DFT results

[LDA] La2Co2O3Se2 (I4/mmm, no. 139), spins alternating (101) planes (remark: doubtful): N(E) within ~0.2 eV of EF = 0.618 states/eV per atom
[PBE] TaSi2CGe2 (Imm2): N(E) within ~0.2 eV of EF = 0.320 states/eV per atom
[r²SCAN+rVV10] NbSi3C2Ge2 (P3m1, no. 156): N(E) within ~0.2 eV of EF = 0.343 states/eV per atom
[PW91] Fe5Co2MnPtNi (Pm, no. 6): N(E) within ~0.2 eV of EF = 0.966 states/eV per atom, spin polarization around the Fermi energy = -21.68 %, maximum atom-resolved spin moment = 2.745 μ_B
[PBEsol] Si (I4/mmm): N(E) within ~0.2 eV of EF = 0.402 states/eV per atom, mean Fermi speed = 17.62 10⁵ m/s, relative energy ΔE (β-Sn structure = 0) = 169.9 meV atom⁻¹
[PBE] TaNb3C4 (Pmm2, no. 25): N(E) within ~0.2 eV of EF = 0.455 states/eV per atom
[RPBE] Cu3AsP2Cl2 (Fmm2), at 3 GPa: N(E) within ~0.2 eV of EF = 0.372 states/eV per atom
[optB88-vdW] TiAl2 (Cmmm): N(E) within ~0.2 eV of EF = 0.439 states/eV per atom
[PBE] FeNiGe2 (Pmc21, no. 26), -0.75% biaxial strain in the (001) plane: N(E) within ~0.2 eV of EF = 0.755 states/eV per atom, spin polarization around the Fermi energy = -52.59 %, maximum atom-resolved spin moment = 1.187 μ_B, energy relative to the unstrained structure = 0.762 meV atom⁻¹, average in-plane stress (tensile positive) = -1.176 GPa
[PBEsol] Ni2In3 (P-3m1, no. 164): N(E) within ~0.2 eV of EF = 0.330 states/eV per atom
[PBE+D3(BJ)] MoReS4 (Cm, no. 8), +1% biaxial strain in the (100) plane: N(E) within ~0.2 eV of EF = 0.478 states/eV per atom, energy relative to the unstrained structure = 1.985 meV atom⁻¹, average in-plane stress (tensile positive) = 1.802 GPa
[r²SCAN+rVV10] VGe2Bi (R3m, no. 160): N(E) within ~0.2 eV of EF = 0.334 states/eV per atom, mean Fermi speed = 4.919 10⁵ m/s, spin polarization around the Fermi energy = -53.24 %, maximum atom-resolved spin moment = 1.757 μ_B
[PBE] MoP (P-6m2), +3.6% biaxial strain in the (0001) plane, other dimensions held: N(E) within ~0.2 eV of EF = 0.505 states/eV per atom, mean Fermi speed = 5.057 10⁵ m/s, energy relative to the unstrained structure = 49.11 meV atom⁻¹, average in-plane stress (tensile positive) = 14.01 GPa
[PBE] Cd3SnTe4 (P4/mmm): N(E) within ~0.2 eV of EF = 0.286 states/eV per atom, Hill shear modulus = 21.18 GPa, VRH Young's modulus = 54.93 GPa, C11 = 69.58 GPa, C12 = 38.41 GPa, C13 = 24.54 GPa
[r²SCAN+D3(BJ)] SnPb2Ge3 (I-4m2, no. 119): N(E) within ~0.2 eV of EF = 0.124 states/eV per atom
[r²SCAN] La2RuAlO6 (C2/m, no. 12): N(E) within ~0.2 eV of EF = 0.181 states/eV per atom, spin polarization around the Fermi energy = -99.41 %, maximum atom-resolved spin moment = 0.803 μ_B
[TPSS] Ag4In (Ccce, no. 68): N(E) within ~0.2 eV of EF = 0.277 states/eV per atom
[PBEsol] FeCoPdAu (Pmmm), +1.5% shear strain between [001] and [100]: N(E) within ~0.2 eV of EF = 0.862 states/eV per atom, mean Fermi speed = 3.133 10⁵ m/s, spin polarization around the Fermi energy = -68.46 %, maximum atom-resolved spin moment = 3.009 μ_B, energy relative to the unstrained structure = 1.174 meV atom⁻¹, shearing stress (τ) = 1.903 GPa
[WC] Ag3Sn4 (I4/mmm): N(E) within ~0.2 eV of EF = 0.395 states/eV per atom
[PBE] ZrTiSi4 (Amm2, no. 38), +1% biaxial strain in the (001) plane: N(E) within ~0.2 eV of EF = 0.249 states/eV per atom, energy relative to the unstrained structure = 2.731 meV atom⁻¹, average in-plane stress (tensile positive) = 2.885 GPa
[PW91] PbSnGeTe4, sheet, +1.6% biaxial strain in its plane: N(E) within ~0.2 eV of EF = 0.515 states/eV per atom
[PBEsol] NbV2MoSe6 (R3, no. 146): N(E) within ~0.2 eV of EF = 0.681 states/eV per atom, spin polarization around the Fermi energy = 20.29 %, maximum atom-resolved spin moment = 1.093 μ_B
[SCAN] PdCu3InBi (P-6m2, no. 187): N(E) within ~0.2 eV of EF = 0.331 states/eV per atom
[LDA] CoNiGeSi (P21), -2.4% uniaxial strain along [100]: N(E) within ~0.2 eV of EF = 0.479 states/eV per atom